Simulation summary

PET-OMat-S (machine-learned potential) gives Ta3NbC4 [Cmmm, orthorhombic] a wavenumber of the lowest-lying optical phonon at the Brillouin zone centre (negative if imaginary) of 81.44 cm⁻¹.
DFT-PBEsol predicts that In6AlP5As2 [R3m, rhombohedral] (+1.5% isotropic strain within the (0001) plane) has a strain perpendicular to the (0001) plane of -0.870 %.
PBE+D3(BJ) gives Hf2TiS6 [P-3m1, trigonal] (+0.8% isotropic strain within the (0001) plane) (remark: doubtful: the gap is so narrow that the bands may be inverted) a harmonic average of the effective mass of holes over crystal directions of 0.590 m_0.
PBE+D3(BJ) predicts that Sc6TeSe5 [P3m1, trigonal] has an electronic density of states near the Fermi level (within about 0.4 eV) of 0.518 states/eV per atom.
MACE-MPA-0 (machine-learned potential) predicts that Cu2CoAg [Pmmm, orthorhombic] (remark: without LO-TO splitting) has an ω_max(Γ) of 216 cm⁻¹.
DFT-PBE gives In4PAs3 [P3m1, trigonal] a theoretical band gap Eg of 0.00 eV.
DFT-r2SCAN predicts that MoS3 [Pm-3m, cubic] has an atomic volume of 25.4 Å³ per atom.
DFT (LDA) gives MgCdTe2 [R3m, rhombohedral] an atomic volume of 32.4 Å³ per atom.
LDA (VWN) gives Co3Au3Sn2 [R-3m, rhombohedral] an electronic density of states near the Fermi level (within about 0.2 eV) of 1.042 states/eV per atom, a degree of spin polarisation around EF of -58.70 % and a max. atomic spin moment ms of 1.667 Bohr magnetons.
SevenNet-l3i5 (machine-learned potential) gives BaMoS3 [P6_3/mmc, hexagonal] (-1.6% isotropic strain within the (11-20) plane) an atomic volume of 22.6 Å³ per atom.
PW91 gives a nanosheet of W3MoS7Te (+2.4% in-plane biaxial strain) a theoretical band gap Eg of 1.04 eV.
DFT-PBEsol predicts that Na2CuF4 [P21/c] (remark: doubtful) has a harmonic average of the effective mass of holes over crystal directions of 7.090 m_0.